First-principles data

r2SCAN+rVV10//rev-vdW-DF2 run on CH₃CH on the (100) surface of rhodium (remark: the same calculation in rev-vdW-DF2 missed its lab check) finished: formation energy (against CH4(g) and H2(g)) = 1.01 eV